Calculated properties

At the HSE level, In on Hf's site next to Nb on Hf's site in monoclinic HfO2 in P21/c (remark: shallow levels aren't counted) shows a highest stable charge state q_max of 1 e and a lowest stable q of -2 e.

At the HSE level, Hf on Al's site next to N on O's site in theta-Al2O3 in C2/m (remark: the host may rearrange around Hf_Al–N_O(+3); shallow levels aren't counted) shows a highest stable charge state q_max of 3 e.

At the HSE level, Hf on Ga's site next to S on O's site in beta-Ga2O3 in C2/m (remark: Hf_Ga–S_O(+5) may not be converged; the host may rearrange around Hf_Ga–S_O(+5); shallow levels aren't counted) shows a highest stable charge state q_max of 5 e.

At the HSE level, a pair made of Ge substituting for Si and Sn substituting for Si in alpha-quartz SiO2 in P3221 (remark: shallow levels aren't counted) shows a highest stable charge state q_max of 0 e.

According to HSE, a pair made of Si substituting for Zr and Si substituting for Zr in monoclinic ZrO2 (remark: shallow levels aren't counted) has a highest stable charge state q_max of 1 e.

At the HSE level, Ga on Hf's site next to Ti on Hf's site in HfZrO4 in Pc (an ordered alloy) (remark: the host may rearrange around Ga_Hf–Ti_Hf(+2); shallow levels aren't counted) shows a highest stable charge state q_max of 2 e.

According to HSE, a pair made of Ag substituting for Zn and Cl substituting for O in zincite (ZnO) (remark: shallow levels aren't counted) has a highest stable charge state q_max of 1 e and a lowest stable q of 0 e.

According to HSE, a pair made of Ga substituting for Sn and N substituting for O in tetragonal SnO (remark: shallow levels aren't counted) has a highest stable charge state q_max of 0 e and a lowest stable q of -2 e.